| compound | space group | system | method | remark | result |
|---|---|---|---|---|---|
| monoclinic HfO2 | P21/c | Nb on Hf's site next to interstitial N, charge +1, spin 1/2, about C1 symmetry, nucleus: O with 1 Nb at 1.98 Å and 2 Hf at 2.10 to 2.14 Å, 2.9 Å from the atom with the most spin | PBEsol on HSE06 geometries | this charge is never the stable one | ¹⁷O isotropic hyperfine coupling constant -4.05 MHz; anisotropic part b of the ¹⁷O hyperfine interaction (A∥ = a_iso + 2b) -3.53 MHz; net spin within the atom's Voronoi cell 0.019 electrons |
| corundum (aluminium oxide) | - | Sc-on-Al substitution (Sc_Al), charge -1, spin 1/2, about C1 symmetry, nucleus: O with 3 Al at 1.81 to 1.95 Å and 1 Sc at 2.19 Å, 2.19 Å from the atom with the most spin, the 3rd highest in isotropic coupling's size of 3 such | PBEsol on HSE06 geometries | - | ¹⁷O isotropic hyperfine coupling constant -20.0 MHz; anisotropic part b of the ¹⁷O hyperfine interaction (A∥ = a_iso + 2b) -0.91 MHz; nuclear quadrupole coupling constant of ¹⁷O 2.61 MHz; net spin within the atom's Voronoi cell 0.014 electrons |
| m-zirconium oxide | - | Ge-C pair (Ge_Zr–C_O), charge +1, spin 1/2, on the O site with 4 Zr at a mean 2.21 Å, about C1 symmetry, nucleus: O with 3 Zr at 2.09 to 2.18 Å, 2.73 Å from the atom with the most spin | PBEsol on HSE06 geometries | this charge is never the stable one | ¹⁷O isotropic hyperfine coupling constant -9.30 MHz; anisotropic part b of the ¹⁷O hyperfine interaction (A∥ = a_iso + 2b) -3.33 MHz; nuclear quadrupole coupling constant of ¹⁷O -1.18 MHz; net spin within the atom's Voronoi cell 0.023 electrons |